Calculated properties

| compound | symmetry | theory | result |
|---|---|---|---|
| TlPuO5As | C2/c, no. 15 | r²SCAN | effective valence band density of states (300 K) 8.6e+20 cm^-3; splitting between the top valence band and the next same-spin band 0.20 eV; separation of the valence-band edges of the two spin channels 1.03 eV |
| NiAg3F6 | P2_1/c, no. 14 | r2SCAN+U | effective valence band density of states (300 K) 2.8e+21 cm^-3; splitting between the top valence band and the next same-spin band 0.00 eV; separation of the valence-band edges of the two spin channels 0.01 eV |
| IrBaF6 | R-3m, no. 166 | r²SCAN | effective valence band density of states (300 K) 6.2e+20 cm^-3; splitting between the top valence band and the next same-spin band 0.01 eV; separation of the valence-band edges of the two spin channels 0.26 eV |
| CrK2S3 | C2/c, no. 15 | r2SCAN+rVV10 | effective valence band density of states (300 K) 4.3e+20 cm^-3; splitting between the top valence band and the next same-spin band 0.10 eV; separation of the valence-band edges of the two spin channels 0.32 eV |
| NpLiCsSe3 | Cmcm, no. 63 | r2SCAN+rVV10 | effective valence band density of states (300 K) 1.5e+20 cm^-3; splitting between the top valence band and the next same-spin band 0.00 eV; separation of the valence-band edges of the two spin channels 0.44 eV |
| TlCoGaF6 | C2 | r2SCAN+U | effective valence band density of states (300 K) 1.9e+21 cm^-3; splitting between the top valence band and the next same-spin band 0.04 eV; separation of the valence-band edges of the two spin channels 0.51 eV |
| SnAg2F7 | C2/c, no. 15 | r²SCAN | effective valence band density of states (300 K) 4.3e+20 cm^-3; splitting between the top valence band and the next same-spin band 0.00 eV; separation of the valence-band edges of the two spin channels 0.23 eV |
| Cs2PuBr4F2 | C2/m | r2SCAN+rVV10 | effective valence band density of states (300 K) 4.1e+19 cm^-3; splitting between the top valence band and the next same-spin band 0.03 eV; separation of the valence-band edges of the two spin channels 0.42 eV |
| FeBPO6H2 | P3_221, no. 154 | r2SCAN+U | effective valence band density of states (300 K) 9.5e+20 cm^-3; splitting between the top valence band and the next same-spin band 0.00 eV; separation of the valence-band edges of the two spin channels 1.30 eV |
| Gd(IO3)3 | P21/c | r²SCAN | effective valence band density of states (300 K) 7.6e+19 cm^-3; splitting between the top valence band and the next same-spin band 0.03 eV; separation of the valence-band edges of the two spin channels 0.07 eV |
| PuCr2K2S6 | C2/m, no. 12 | r²SCAN | effective valence band density of states (300 K) 2.8e+20 cm^-3; splitting between the top valence band and the next same-spin band 0.14 eV; separation of the valence-band edges of the two spin channels 0.67 eV |
| Hg2CuSrF8 | P-1, no. 2 | r²SCAN | effective valence band density of states (300 K) 9.4e+20 cm^-3; splitting between the top valence band and the next same-spin band 0.27 eV; separation of the valence-band edges of the two spin channels 0.12 eV |
| Y2VO5 | P212121 | r2SCAN+U | effective valence band density of states (300 K) 5.2e+20 cm^-3; splitting between the top valence band and the next same-spin band 0.00 eV; separation of the valence-band edges of the two spin channels 1.60 eV |
| CuBa2Br6 | P2_1/c, no. 14 | r2SCAN+rVV10 | effective valence band density of states (300 K) 3e+20 cm^-3; splitting between the top valence band and the next same-spin band 0.00 eV; separation of the valence-band edges of the two spin channels 0.03 eV |
| NiSr2F7 | P2_1/c, no. 14 | r2SCAN+U | effective valence band density of states (300 K) 5.6e+20 cm^-3; splitting between the top valence band and the next same-spin band 0.00 eV; separation of the valence-band edges of the two spin channels 0.58 eV |
| CrInAsO6 | P4_2nm, no. 102 | r2SCAN+U | effective valence band density of states (300 K) 1.1e+20 cm^-3; splitting between the top valence band and the next same-spin band 0.00 eV; separation of the valence-band edges of the two spin channels 0.17 eV |
| NpLi8O6 | R-3, no. 148 | r²SCAN | effective valence band density of states (300 K) 2.4e+21 cm^-3; splitting between the top valence band and the next same-spin band 0.00 eV; separation of the valence-band edges of the two spin channels 2.45 eV |
| Ra2CmOsO6 | Fm-3m, no. 225 | r²SCAN | effective valence band density of states (300 K) 4.5e+20 cm^-3; splitting between the top valence band and the next same-spin band 0.00 eV; separation of the valence-band edges of the two spin channels 0.53 eV |
| TaGdBa2O6 | Fm-3m, no. 225 | r²SCAN | effective valence band density of states (300 K) 1.2e+20 cm^-3; splitting between the top valence band and the next same-spin band 0.00 eV; separation of the valence-band edges of the two spin channels 0.15 eV |
| NpSm3K4S8 | R-3m, no. 166 | r2SCAN+rVV10 | effective valence band density of states (300 K) 1.1e+20 cm^-3; splitting between the top valence band and the next same-spin band 0.00 eV; separation of the valence-band edges of the two spin channels 1.71 eV |
| BiYbCl6 | C2, no. 5 | r2SCAN+rVV10 | effective valence band density of states (300 K) 5.2e+20 cm^-3; splitting between the top valence band and the next same-spin band 0.02 eV |
| Ni2CaO4 | Pbcm, no. 57 | r2SCAN+U | effective valence band density of states (300 K) 2.7e+19 cm^-3; splitting between the top valence band and the next same-spin band 0.01 eV; separation of the valence-band edges of the two spin channels 0.29 eV |
| MnBiRbCl6 | P-31c, no. 163 | r2SCAN+U+rVV10 | effective valence band density of states (300 K) 9.3e+20 cm^-3; splitting between the top valence band and the next same-spin band 0.00 eV; separation of the valence-band edges of the two spin channels 0.37 eV |
| NiHgKCl6 | C2, no. 5 | r2SCAN+U+rVV10 | effective valence band density of states (300 K) 1.5e+20 cm^-3; splitting between the top valence band and the next same-spin band 0.12 eV; separation of the valence-band edges of the two spin channels 0.11 eV |